Compound & System & Theory & Remark & Reverse H/D kinetic isotope effect at 125 °C & Reverse H/D kinetic isotope effect at 400 °C \\
\hline
a Si dangling bond (backed by three O) near the interface of SiO2 on Si0.75Ge0.25(001) strained to Si & 3.6 Å into the amorphous SiO2 from interface 2, total charge 0, reaction: Si• + H2S → Si-SH + H & r²SCAN + harmonic transition-state theory & one path at one site in one model; only H's modes are counted, with one too many at the saddle; no tunnelling; not checked against measurements & 0.9 & 1.0 \\
SiO2 on Si0.5Ge0.5(001) strained to Si & Si dangling bond (backed by two Si and one Ge, a model of the Pb1 centre) near the interface, 1.0 Å into the Si0.5Ge0.5 from interface 1, total charge -1, reaction: Si-H + H in a bond of the channel → bare Si + H2 & r²SCAN + harmonic transition-state theory & one path at one site in one model; the bonds that change differ from those named; the products have a lower arrangement; only H's modes are counted; no tunnelling; the same calculation in HSE06 missed its lab check & 3.4 & 2.5 \\